{"formula": "As substituting for Si at the coincidence interface of tetragonal MoSi2(110) with N-terminated WC-type TaN(0001)", "case": "most stable site, one solute atom per 0.71 nm², matched at 4:9 surface cells, rotated by 0.1°, TaN strained by 2.8% and 2.5%", "xc": "DFT (r2SCAN)", "remark": "an idealized interface, with no sites tried inside the TaN", "closest As-Mo separation at the solute atom [angstrom]": 2.58, "closest As-Si separation at the solute atom [angstrom]": 2.58, "closest As-N separation at the solute atom [angstrom]": 3.43, "As solute charge from Bader analysis [e]": -0.49, "As solute Voronoi volume [Å3]": 17.4}